Relaxed structures from a DFT study of Hf(CH3)2Cp2 adsorbed on Hf/N-terminated HfN(100)

They can include metastable forms and reference structures, such as a clean host or a free molecule. Learned potentials proposed many of the starting structures, and made any amorphous part.

A slab (C12H16Hf61N60), relaxed in rev-vdW-DF2 with the first 60 atoms held:
149
Lattice="13.205 0 0 -6.2141 11.6514 0 0 0 27.5" pbc="T T F"
N 0.01 0 6
Hf 8.166 0.388 6
N 3.117 0.777 6
Hf 11.273 1.165 6
N 6.224 1.554 6
Hf 1.175 1.942 6
N 9.331 2.33 6
Hf 4.282 2.719 6
N -0.767 3.107 6
Hf 7.389 3.495 6
N 2.34 3.884 6
Hf 10.496 4.272 6
N 5.447 4.661 6
Hf 0.398 5.049 6
N 8.554 5.437 6
Hf 3.505 5.826 6
N -1.544 6.214 6
Hf 6.613 6.603 6
N 1.563 6.991 6
Hf -3.485 7.379 6
N 4.671 7.768 6
Hf -0.378 8.156 6
N 7.778 8.544 6
Hf 2.729 8.933 6
N -2.32 9.321 6
Hf 5.836 9.71 6
N 0.787 10.098 6
Hf -4.262 10.486 6
N 3.894 10.875 6
Hf -1.155 11.263 6
Hf 0.01 0 8.265
N 8.166 0.388 8.265
Hf 3.117 0.777 8.265
N 11.273 1.165 8.265
Hf 6.224 1.554 8.265
N 1.175 1.942 8.265
Hf 9.331 2.33 8.265
N 4.282 2.719 8.265
Hf -0.767 3.107 8.265
N 7.389 3.495 8.265
Hf 2.34 3.884 8.265
N 10.496 4.272 8.265
Hf 5.447 4.661 8.265
N 0.398 5.049 8.265
Hf 8.554 5.437 8.265
N 3.505 5.826 8.265
Hf -1.544 6.214 8.265
N 6.613 6.603 8.265
Hf 1.563 6.991 8.265
N -3.485 7.379 8.265
Hf 4.671 7.768 8.265
N -0.378 8.156 8.265
Hf 7.778 8.544 8.265
N 2.729 8.933 8.265
Hf -2.32 9.321 8.265
N 5.836 9.71 8.265
Hf 0.787 10.098 8.265
N -4.262 10.486 8.265
Hf 3.894 10.875 8.265
N -1.155 11.263 8.265
Hf 8.143 0.386 10.536
Hf 11.276 1.168 10.529
Hf 1.183 1.935 10.522
Hf 4.291 2.693 10.525
Hf 7.379 3.476 10.526
Hf 10.497 4.271 10.52
Hf 0.395 5.051 10.525
Hf 3.51 5.827 10.525
Hf 6.613 6.603 10.524
Hf -3.47 7.399 10.525
Hf -0.385 8.18 10.529
Hf 2.723 8.94 10.529
Hf 5.842 9.712 10.531
Hf -4.235 10.493 10.516
N 3.122 0.775 10.598
N 6.216 1.548 10.591
N 9.325 2.327 10.569
N -0.761 3.106 10.56
N 2.347 3.877 10.566
N 5.446 4.651 10.566
N 8.556 5.437 10.579
N -1.543 6.224 10.568
N 1.561 6.997 10.563
N 4.67 7.772 10.564
N 7.787 8.551 10.564
N -2.323 9.324 10.57
N 0.782 10.102 10.58
N 3.891 10.879 10.564
N -6.193 11.648 10.569
Hf -1.16 11.258 10.67
Hf 0.009 -0.001 12.722
Hf 9.352 2.333 12.711
Hf -0.771 3.114 12.709
Hf 2.333 3.908 12.701
Hf 5.444 4.676 12.706
Hf 8.556 5.44 12.717
Hf -1.537 6.2 12.71
Hf 1.57 6.974 12.704
Hf 4.681 7.766 12.714
Hf 7.768 8.541 12.704
Hf 3.92 10.886 12.707
N 8.205 0.399 12.833
N 1.165 1.967 12.789
N 4.268 2.741 12.789
N 7.396 3.514 12.808
N -3.496 7.361 12.81
N -0.369 8.121 12.82
N 2.753 8.922 12.817
Hf 0.817 10.083 12.807
N -4.279 10.487 12.754
Hf 3.071 0.785 12.855
N 11.282 1.171 12.867
Hf 6.237 1.552 12.87
N 10.494 4.277 12.854
N 0.399 5.05 12.859
N 3.51 5.828 12.859
N 6.618 6.601 12.855
Hf -2.314 9.312 12.881
N 5.845 9.709 12.863
N -1.171 11.27 12.92
H 1.872 9.559 14.776
H 6.902 2.322 14.937
H 0.644 0.933 15.004
H 3.069 2.063 15.016
H -3.834 9.403 15.049
C -2.744 9.316 15.21
Hf -1.041 11.145 15.158
C 5.967 1.821 15.291
H 5.184 2.599 15.282
H -2.508 8.257 15.414
C 2.838 1.085 15.466
C 1.097 9.921 15.473
C 1.494 0.597 15.605
H -0.218 8.124 15.707
H 8.135 0.256 16.086
C 0.106 9.091 16.083
H -2.639 9.808 16.197
H 6.225 1.663 16.345
C 1.236 11.087 16.284
C 3.552 0.648 16.667
C -4.811 11.483 16.781
H 4.346 1.235 17.127
H -5.699 10.951 17.122
C -0.375 9.757 17.232
C 0.324 10.987 17.357
C -3.581 11.54 17.446
H -1.156 9.399 17.898
H 6.383 0.077 18.138
H -3.358 11.084 18.41
